Co3Si (cobalt silicide) (space group P6_3/mmc), As atom occupying a Si lattice site (AsSi), 1 in 6 by r2SCAN+rVV10 (remark: doubtful: the cells may be in different spin or electronic states, so their differences needn't come from the stated change) → substitution energy 1.27 eV
wurtzite-stannite MgCu2SiSe4, C atom occupying a Si lattice site (CSi), 1 in 4 by r2SCAN+SOC (remark: doubtful: it includes the strain energy of another functional's geometry) → substitution energy 4.11 eV
Hf3NbMo2N6 (hafnium niobium molybdenum nitride) (space group R3), W atom occupying a Hf lattice site (WHf) (site 3 of 3), 1 in 12 by PET-MAD-S 1.6 (machine-learned potential) → substitution energy 2.73 eV
In7P6As (space group Imm2), Ge atom occupying a P lattice site (GeP) (site 3 of 3), 1 in 12 by AM05 (remark: doubtful: it includes the strain energy of another functional's geometry) → substitution energy 1.40 eV
Ti-Ni-Al compound TiNi4Al5 (space group P4/mmm), Zn atom occupying a Ni lattice site (ZnNi) (site 2 of 2), 1 in 16 by HSE06 (remark: doubtful: it includes the strain energy of another functional's geometry) → substitution energy 1.52 eV
Mg-Pt-Zn-Ga compound MgPt2Zn2Ga2 (space group R-3m), Al atom occupying a Pt lattice site (AlPt), 1 in 8 by optB88-vdW (remark: doubtful: it includes the strain energy of another functional's geometry) → substitution energy 1.96 eV
InGa2Al5P8 (space group Pm), Zn substituting for Al (site 3 of 5), 1 in 10 by WC (remark: doubtful: it includes the strain energy of another functional's geometry) → substitution energy 1.69 eV
TaRhP (tantalum rhodium phosphide) (space group Pnma), S atom occupying a P lattice site (SP), 1 in 8 by MACE-MPA-0 (machine-learned potential) → substitution energy 1.27 eV